Calculated properties

Cu (copper) in Fm$\bar{3}$m, atomic silicon adsorbed on the (111) surface, (557) vicinal, no reconstruction, 12.4 Å terraces separated by close-packed, square-microfaceted A steps, one Si every 7.6 Å along the step direction, bound to 4 terrace Cu midway between steps
functional: RPBE on rescaled PBEsol geometries
remark: not checked against measurements
relative energy ΔE with respect to the most favorable terrace site: 0.03 eV

Al (aluminium) in Fm$\bar{3}$m, atomic nitrogen adsorbed on the (111) surface, stepped (332) slab, no reconstruction, step type: B (close-packed, triangular microfacet), terrace width: 13.1 Å, coverage: 1 N per 8.5 Å of step, site: fcc hollow at step, Al coordination: 2 edge + 1 terrace
functional: r2SCAN+rVV10 on rescaled PBEsol geometries
remark: not checked against measurements
relative energy ΔE with respect to the most favorable terrace site: -0.07 eV

Mo (molybdenum) in Im$\bar{3}$m, atomic sulfur adsorbed on the (110) surface, (5 4 $\bar{1}$) vicinal without reconstruction, 11.5 Å wide terraces separated by steps running along [1$\bar{1}$1], step-bound S with bonds to 2 edge Mo and 1 terrace Mo, S–S spacing 8.1 Å along the step
functional: RPBE on rescaled PBEsol geometries
remark: not checked against measurements
relative energy ΔE with respect to the most favorable terrace site: 0.08 eV

Ru (elemental ruthenium) in P6$_3$/mmc, atomic phosphorus adsorbed on the (0001) surface, unreconstructed vicinal (01$\bar{1}$9), alternating A and B steps, mean terrace width 10.5 Å, P at the A step (close-packed, square microfacet), one per 8.1 Å of step, bonded to 2 step-foot, 2 step-edge and 1 terrace Ru
functional: RPBE on rescaled PBEsol geometries
remark: not checked against measurements
relative energy ΔE with respect to the most favorable terrace site: -0.66 eV